DFT results

[transition-state theory on optB88-vdW//r²SCAN+rVV10 (no better than guessing on published processes)] bare Ru(0001) versus GaN(0001), with OH on three in four of the top Ga atoms and H2O on the rest, initial uptake of tricarbonyl(trimethylenemethane)ruthenium with no inhibitor, precursor at 10 Pa (remark: r2SCAN+rVV10 missed its lab check on sticking probabilities; first steps on ideal surfaces, not a film's selectivity; the limits are for a further step that takes 1 s or no time; the slab has a lower form; this approach missed its lab check on selectivity; uptake on Ru(0001) may be too high): log10 uptake-rate ratio, Ru(0001) over GaN, at 150 °C (lower bound) = 13.3, log10 uptake-rate ratio, Ru(0001) over GaN, at 250 °C (lower bound) = 11.7, log10 uptake-rate ratio, Ru(0001) over GaN, at 350 °C (lower bound) = 10.6, upper bound on log10 of the uptake-rate ratio, Ru(0001) to GaN, at 150 °C = 16.9, upper bound on log10 of the uptake-rate ratio, Ru(0001) to GaN, at 250 °C = 14.5, upper bound on log10 of the uptake-rate ratio, Ru(0001) to GaN, at 350 °C = 12.7